Task: estimate the DFT (r2SCAN) result for Mn substituting for Rh in ZrRhAu (I4mm) (1 in 9).
Answer: density of states within about 0.4 eV of the Fermi level 0.477 states/eV per atom, spin polarisation near the Fermi level -5.39 %, net spin moment of the cell 4.839 μB and largest spin moment on one atom 4.292 μB

Q: What does HSE12s give for a (001)-oriented surface of Pd₃CuZn (Cmcm) (8.1 Å thin film)?
A: The work function is 4.8 eV.